First-principles data

the study of adsorption in BEEF-vdW (on RPBE's structures) predicts that a (001) slab of P2 Pd3 Sr1 (C2/m) has a BEEF-vdW error estimate for E_ads(H) of 0.14 eV.